DFT results

When an O atom (bonded to 2 Ga and 1 Zn; 3.35 Å from the defect) at an O vacancy holding one H (charge -1; as H on metal; the missing O was bonded to 1 In, 1 Ga and 2 Zn; nearest metals Ga at 2.0 Å, In at 2.1 Å, Zn at 2.3 Å, Zn at 2.4 Å and In at 3.6 Å) in amorphous InGaZnO4 is calculated with LAK on r2SCAN geometries (remark: such values missed their lab check; a learned potential made the glass; it may ionize in a larger cell; metals trap two of the electrons, and in HSE06 such forms are almost never as stable as charge +1), the C_Q(¹⁷O) is 4.31 MHz.

When a platinum substitutional on carbon in 4H-CSi (#186) (4H polytype, quasicubic carbon site, +2 charge state, defect density 1 × 10²⁰ cm⁻³, without phonon-electron scattering) is calculated with HSE06 (partly with r2SCAN force constants) + T-matrix and Boltzmann transport (remark: the same calculation in r2SCAN missed its lab check on dopants that give free carriers; the defect's scattering is probably a little low; from a small supercell, whose images affect the defect strongly), the κ<sub>lat</sub> perpendicular to c at 300 K is 124 W/mK and the phonon thermal conductivity parallel to the c-axis at T = 300 K is 111 W/mK.

We ran DFT-r2SCAN on polar orthorhombic (Pca21) ZrO2 with Al on 6.25% of the cation sites and Ta on 6.25% of the cation sites ((001) film at 0% biaxial strain, one quasi-random Zr28Al2Ta2O64 cell, single domain, axis 1 the long one and 3 along the polarization as counted from fluorite) (remark: not checked against measurements) and found that its 33 component of the piezoelectric stress tensor e is -1.73 C/m2, its 31 component of the piezoelectric stress tensor e is -2.94 C/m2, its 32 component of the piezoelectric stress tensor e is -2.28 C/m2, its 15 component of the piezoelectric stress tensor e is -0.47 C/m2 and its 24 component of the piezoelectric stress tensor e is 0.83 C/m2.

We ran r2SCAN-D4//PBE0-D3(BJ) on gaseous IrBr2 (remark: spin-orbit coupling is treated only roughly) and found that its broken-symmetry doublet–quartet energy difference, E(BS doublet) − E(quartet) is 42.1 kJ/mol.

When the reaction Si-O + H2 → Si-H + H-O of one molecule with one Si-O bond in amorphous SiOCN with 11% H (modelled as Si40O40N18C10H14) (at the bond with the lowest transition state found) is calculated with rev-vdW-DF2 on r2SCAN+rVV10 geometries (remark: barely checked against measurements; the glass is a bond-switching model; probably about 0.2 eV too low, to judge by coupled cluster on molecules), the E<sub>TS</sub> − E(lowest state of the molecule beside the bond) is 1.88 eV.

We ran r2SCAN+rVV10 on strontium substituted on the hafnium site at the 180° domain wall on (100) in ferroelectric Pca2_1 HfO<sub>2</sub> (tetragonal mode in phase across the wall, in-register polar layers, -2 charge state, defect position (0, 0, 0) in nonpolar parent cell units, one defect every 51 Å² of wall) and found that its smallest Sr bond length, most stable domain-wall configuration is 2.28 Å, its AIM charge of Sr (Bader partitioning) at its optimal site at the domain wall is 1.59 e, its minimum Sr bond length in the lower-energy domain is 2.24 Å and its QTAIM (Bader) net charge of Sr in its favored domain is 1.58 e.

When a copper substitutional on silicon in quartz (O<sub>2</sub>Si) (#154) (net magnetization 4 μB (q = +1), 3 μB (q = 0)) is calculated with DFT-r2SCAN (remark: the same atoms are lower as another defect; one charge would lose its carrier to a band; such values missed their lab check), the ħω_eff, charge state q = +1, along the +1/0 configuration coordinate is 34 meV, the Franck–Condon shift d<sub>FC</sub> in charge state 0, from the geometry of charge state +1 is 0.53 eV, the Huang–Rhys factor for lattice relaxation after the charge-state change +1 → 0, evaluated in charge state 0 is 7.4, the ħω_eff, charge state q = 0, along the +1/0 configuration coordinate is 42 meV and the PL FWHM (0 K, electron capture, initial charge +1) is 0.53 eV.

We ran ωB97M-V//ωB97X-D3(BJ) on the gas-phase fragmentation of Si(O)H(OH)⁺ to H⁺ and neutral SiO(OH) (remark: not checked against measurements) and found that its reaction energy for dissociation at 0 K is 6.75 eV.

We ran CCSD(T)//ωB97X-D3(BJ) on the gas-phase dissociative ionization e⁻ + Si(SiMe3)F2 → Si(SiMe3)F + F⁺ + 2 e⁻ (remark: not checked against measurements) and found that its reaction threshold energy from thermochemistry at 0 K is 22.87 eV.

When Te on As's site at the intrinsic stacking fault on (111) in GaAs (F-43m) (charge +1) is calculated with HSE06 on r2SCAN geometries (VASP) (remark: not checked against measurements; uncertain by about 0.005 eV from the potential step across the fault), the dopant segregation energy at the site closest to the fault plane, taken from the side of the polar fault with the lower dopant energy, negative values meaning segregation is favored is -0.038 eV.

We ran LDA on r2SCAN+rVV10 geometries on an isolated slab with 4 metal-atom layers built from bulk P42/nmc HfO<sub>2</sub> in the (001) orientation (orientation given for a 3.6 × 3.6 × 5.2 Å bulk cell, top and bottom each with 2 × (O exchanged for 2 F) per 25 Å²) (remark: not checked against measurements; the film left that phase as it relaxed, and what it became depends on the search) and found that its surface excess energy per unit area, averaged over the top and bottom surfaces and referenced to the crystal and free HF and H<sub>2</sub>O at 0 K is -1.425 J/m2, its ΔE vs. bulk m-phase (P21/c) and free HF and H<sub>2</sub>O at 0 K is -450.7 meV per cation, its reaction energy ΔE<sub>r</sub> of the pristine film with HF, releasing H<sub>2</sub>O, per O replaced by 2 F (negative if favourable) is -2.502 eV and its abs(E<sub>vac</sub>(top face) − E<sub>vac</sub>(bottom face)) is 0.01 eV.

We ran harmonic transition-state theory on r2SCAN+rVV10//rev-vdW-DF2 on the reaction C6H6* + O* → cyclo[CCHCHCHCHCH]* + OH* on Ir(211) (remark: the same calculation in rev-vdW-DF2 missed its lab check on barriers) and found that its base-10 logarithm of the per-site forward rate constant in s⁻¹ at 200 °C and unit coverages is -4.2, its base-10 logarithm of the per-site forward rate constant in s⁻¹ at 300 °C and unit coverages is -1.1, its base-10 logarithm of the per-site forward rate constant in s⁻¹ at 400 °C and unit coverages is 1.0 and its log10(k<sub>rev</sub>/s⁻¹) at 300 °C, per site at unit coverages is 0.3.

When CH<sub>2</sub>CC* → CH<sub>2</sub>* + C2* on hex. MoSi<sub>2</sub>(10-11) (Si-term.) is calculated with RPBE//rev-vdW-DF2 (remark: not checked against measurements), the ΔE<sub>rxn</sub> (species adsorbed separately) is 0.23 eV.

When an added nitrogen atom in amorphous Ru<sub>50</sub>Ta<sub>50</sub> (averaged over cells, 50% occupancy of the most stable site in equilibrium with ideal N<sub>2</sub> gas) is calculated with DFT-r2SCAN (remark: not checked against measurements; a learned potential made the glass), the log₁₀ P (gas pressure P in bar) at 25 °C is -59.4, the log₁₀ P (gas pressure P in bar) at 100 °C is -45.6 and the log₁₀ P (gas pressure P in bar) at 400 °C is -21.3.

When the helium–hafnium neutral-atom pair in isolation (for the lowest state found, signed by the polarity of the hafnium end) is calculated with scalar-relativistic r2SCAN, the dipole at 2.4 Å internuclear separation is -0.83 D, the dipole at 2.6 Å internuclear separation is -0.66 D, the dipole at 2.8 Å internuclear separation is -0.50 D, the dipole at 3 Å internuclear separation is -0.64 D and the dipole at 3.25 Å internuclear separation is -0.43 D.

We ran PBEsol on rescaled r2SCAN geometries on a freestanding 0.57 nm thick membrane with (110) surface orientation, made of intermetallic CuAl<sub>2</sub> (#140) (ordered nitrogen adsorption at 4.9 atoms/nm² on the upper face of a slab of 5 atomic planes, each side ending in Al initially 1.35 Å from the Al plane beneath) (remark: this method missed its lab check on elements' work functions) and found that its work function Φ averaged over both faces is 4.26 eV.

We ran r2SCAN+rVV10//rev-vdW-DF2 on CH2CCH adsorbed on Mo(111) (remark: the same calculation in rev-vdW-DF2 missed its lab check) and found that its ΔE<sub>f</sub> [CH<sub>4</sub>(g)/H<sub>2</sub>(g) reference] is 2.07 eV.

We ran r2SCAN with semicore states on an O atom (bonded to 1 In and 3 Zn at 1.92 to 2.12 Å) in amorphous In-Ga-Zn-O (In:Ga:Zn = 5:1:6) (melt-quench model no. 3, without defects) (remark: such values missed their lab check; a learned potential made the glass) and found that its C_Q(¹⁷O) is -2.48 MHz.

We ran DFT-r2SCAN on the interstitial-interstitial H–O complex in Al (#225) (108-atom host supercell) (remark: not checked against measurements; only an order of magnitude, with no vibrational entropy) and found that its log10 of the equilibrium association constant K = [XY]/([X][Y]) in dilute solution at 100 °C (pair and free-solute concentrations per host atom) is 2.8 and its log10 of the equilibrium association constant K = [XY]/([X][Y]) in dilute solution at 400 °C (pair and free-solute concentrations per host atom) is 1.9.

When the gas-phase reaction [Al(OtBu)3]2 → 2 Al(OtBu)3 is calculated with ωB97M(2)//PBE0-D3(BJ) (remark: not checked against measurements), the ΔH<sub>diss</sub>(298 K) is 271.3 kJ/mol.

When gaseous CH3C(NH)NH2 is calculated with PBE0-D3(BJ), the R(C-H) is 1.09 Å, the C-C distance is 1.50 Å, the d<sub>min</sub>(C-N) is 1.270 Å, the largest C-N bond distance is 1.37 Å, the d<sub>min</sub>(N-H) is 1.000 Å and the largest N-H bond distance is 1.01 Å.

When a C atom (bonded to O and Ru, and to 3 Ru of the surface; one of 2 alike) of intact adsorbed RuCpEt(CO)2 on Ru(0001), with a quarter layer of O in hcp hollows (2×2) (coverage 0.99 per nm²) is calculated with PBEsol ΔSCF on r2SCAN+rVV10 geometries (remark: its lab check passed, but had no case like this; at best metastable, as a reacted form is lower), the C 1s core-level binding energy (CLBE, Fermi-level reference, aligned to one measured peak) is 285.66 eV.

We ran rev-vdW-DF2 on the transition state for C diffusion into Rh(100) (carbon coverage 1.7 nm⁻², connecting the most favorable sites at most 2.15 Å and 2.15–4.3 Å beneath the surface) and found that its C vib. freq. (fixed host, lower of 2 modes ⊥ to path) is 728 cm-1 and its frequency ν of the stiffer of the two C vibrations perpendicular to the diffusion path, host held fixed is 805 cm-1.

When an O vacancy near the interface of SiO<sub>2</sub> on Si-strained Si<sub>0.75</sub>Ge<sub>0.25</sub>(001) (0.1 Å into the amorphous SiO2 from interface 1, total charge 0, reaction: Si-Si + H2 → Si-H + H-Si) is calculated with r2SCAN+rVV10 + transition-state theory with a kT/h prefactor (remark: one path at one site in one model; not checked against measurements), the base-10 logarithm of the zero-point-corrected forward rate in s⁻¹ at 125 °C is -14.3, the base-10 logarithm of the zero-point-corrected forward rate in s⁻¹ at 400 °C is -3.0, the log10 k_−1 (k_−1 in s⁻¹, reverse step, ZPE-corrected) at 125 °C is -19.6 and the log10 k_−1 (k_−1 in s⁻¹, reverse step, ZPE-corrected) at 400 °C is -6.1.

We ran DFT-HSE06 on a pair made of a gallium vacancy and a phosphorus vacancy in zinc-blende GaP (#216) (charge -1, spin 1/2, about Cs symmetry, nucleus: Ga with 3 P at 2.33 to 2.34 Å, with the most spin, mean of 2 alike) (remark: this charge is never the stable one; the isotropic part lacks core polarization) and found that its smallest-magnitude principal value of the ⁶⁹Ga hyperfine tensor is 204 MHz, its middle principal value of A(⁶⁹Ga) by magnitude is 205 MHz and its largest-magnitude principal value of the ⁶⁹Ga hyperfine tensor is 338 MHz.

We ran DFT-r2SCAN on an O atom (bonded to 2 In and 1 Zn; 3.25 Å from the defect) at an O vacancy holding one H (charge -1; as H on metal; the missing O was bonded to 2 In and 1 Ga; nearest metals In at 1.9 Å, Ga at 2.1 Å, In at 2.3 Å, Zn at 2.7 Å and Zn at 3.2 Å) in amorphous In-Ga-Zn oxide (In:Ga:Zn = 2:1:1) (remark: not checked against measurements; a learned potential made the glass; it may ionize in a larger cell; metals trap two of the electrons, and in HSE06 such forms are almost never as stable as charge +1; without the cell's charged background, about 0.2 eV higher per unit of positive charge; with the core hole its sign may differ) and found that its ΔE<sub>B</sub>(O 1s, initial state) with respect to the pristine-film O average is -0.68 eV and its defect-induced initial-state shift in the O 1s binding energy of the same atom is -0.08 eV.

When La substituting for Al at the 180° domain wall on (21-30) in wurtzite AlN (IDB* domain wall, kink-to-kink distance 2½ cells, step carried by the kinks already present, charge state q = 0, planar defect density of 1 per 82 Å² of wall) is calculated with HSE06 on r2SCAN+rVV10 geometries (remark: not checked against measurements), the domain-wall step barrier through the defect, easier direction is 0.727 eV, the E<sub>a</sub> for the wall step through the defect, harder direction is 0.795 eV, the overall energy barrier for the domain wall to pass the defect, easier direction is 1.205 eV, the overall energy barrier for the domain wall to pass the defect, harder direction is 1.238 eV and the pristine-wall migration barrier for the same area of wall is 1.011 eV.

When the reaction Si-H* + Hf(NEtMe)4 → Si-NEtMe* + HfH(NEtMe)3 (ligand's swap with surface hydrogen) on Si(100)-(2×1) with H-Si-Si-H surface dimers (1.18 nm² surface cell) is calculated with HSE06-D3(BJ)//r2SCAN+rVV10 (remark: not checked against measurements), the ΔE<sub>ads</sub> before reaction (negative if bound) is -1.01 eV, the reaction energy after desorption of the gaseous product, relative to the separated reactants is 0.33 eV, the energy of reaction from isolated reactants to adsorbed products, before any product desorbs is -0.67 eV and the product desorption energy is 1.00 eV.

When tantalum substituting for tungsten in a free-standing 2H Janus WSSe single layer is calculated with DFT-HSE06 (remark: not checked against measurements), the formation energy for q = 0, chemical potentials from bcc Ta and bcc W is -0.62 eV.

When a peroxide O-O dimer (self-trapped holes, defect charge +2) in amorphous In-Ga-O (1:2 In:Ga) (on atoms within a few Å of an O site at the top of the valence band, originally bonded to Ga at 1.81 Å, Ga at 1.86 Å) is calculated with HISS (remark: a learned potential made the glass; not checked against measurements, and a related check on crystals missed; a single hole may be bound too weakly; one site in one model), the effective U of the defect is -0.36 eV.

When bis(ethylcyclopentadienyl)ruthenium adsorbed on a full inhibitor layer of ethanol (bound by EtOH + OH* → C2H5O* + H2O; 4.5 per nm²) on hydroxylated m-ZrO<sub>2</sub>(-111) slab carrying 4.5 bridging OH per nm² (1.33 nm² supercell) is calculated with r2SCAN+rVV10, the d<sub>min</sub>(H_molecule–H_inhibitor) is 2.09 Å, the Δz of the precursor's Ru from the undisturbed layer's top heavy atom, positive above it is 2.0 Å and the Bader charge of the adsorbate is 0.01 e.

We ran DFT-HSE06 on Pd adatom on free-standing monolayer 2H-WSe<sub>2</sub> (remark: such values missed their lab check) and found that its E(+/0) - E<sub>VBM</sub> is -0.29 eV, its E<sub>CBM</sub> - E(+/0) is 2.37 eV and its Fermi-level position of the +1/0 charge-state transition, with the vacuum level as zero is -5.77 eV.